Simulation summary

amorphous HfO2 with 6.7 OH per nm², surface Hf atom (bonded to 6 O, and to S of the adsorbate; 3.3 Å below the adsorbate-free surface's top heavy atom) beside intact adsorbed BuSH, coverage 0.84 per nm² / HSE06 ΔSCF on r2SCAN+rVV10 geometries (remark: its lab check passed, but had no case like this; one small patch, and a learned potential made the glass; less sure for a transition metal in a compound) / Hf 4f7/2 binding energy shift relative to the substrate peak 0.22 eV
clean (111) surface of iridium, Hf atom (bonded to 4 I, and to 4 Ir of the surface) of intact adsorbed HfI4, coverage 0.98 × 10¹⁴ cm⁻² / PBEsol ΔSCF on r2SCAN+rVV10 geometries (remark: not checked against measurements; partly dissociated, with a bond stretched by over 18%; at best metastable, as a reacted form is lower; less sure for a transition metal in a compound) / Hf 4f7/2 CLS relative to Hf coordinated to 4 I in an isolated HfI4 molecule, with the pre-adsorption surface work function added -2.00 eV
(101) face of alpha-cristobalite SiO2 carrying 4.9 hydroxyls per square nanometre as single silanols, Hf atom (in C12H14Hf; bonded to 10 C, and to O of the surface) of the adsorbed product of the step O-Hf(MeCp)2(OMe)* + H → O-Hf(MeCp)2* + MeOH (earlier: Hf(MeCp)2Me(OMe) binds at O-H and loses Me as CH4), coverage 0.61 × 10¹⁴ cm⁻² / HSE06 ΔSCF on r2SCAN+rVV10 geometries (remark: not checked against measurements; the product may have lower forms; about the mean of a spin-split line; less sure for a transition metal in a compound) / core-level Hf 4f7/2 binding-energy shift (relative to Hf bonded to O and 11 C in gaseous Hf(MeCp)2Me(OMe)) -0.12 eV
bare β-Si3N4(0001), Hf atom (in Cl3Hf; bonded to 3 Cl, and to 3 N of the surface) of the adsorbed product of the step HfCl4 → HfCl3* + Cl*, coverage 0.67 per nm² / HSE06 ΔSCF on r2SCAN+rVV10 geometries (remark: not checked against measurements; the surface is metastable, as it has a lower form; the product may have lower forms; less sure, as electrons probably drifted into a level that the hole pulls down; less sure for a transition metal in a compound) / Hf 4f7/2 binding energy shift relative to Hf bonded to 4 Cl in gas-phase HfCl4 -1.37 eV